When tetrakis(dimethylamido)hafnium adsorbed on a full inhibitor layer of butyltrihydroxysilane (bound by Si(nBu)(OH)3 + H* → SiC4H11O2* + H2O; 2.8 per nm²) on amorphous SiO2 with 4.1 OH per nm² (1.45 nm² cell) is calculated with transition-state theory on r²SCAN+rVV10 (remark: not checked against measurements; one patch of a glass that a learned potential made; the slab has a lower form; with estimated vibrations), the E_a(molecular desorption, 250 °C) in the Arrhenius rate law is 1.28 eV, the log10(A_des / s⁻¹) for molecular desorption at 250 °C is 22.3, the log10[k_des,mol (s⁻¹)] at 150 °C is 7.0, the log10[k_des,mol (s⁻¹)] at 250 °C is 9.9 and the log10[k_des,mol (s⁻¹)] at 350 °C is 11.9.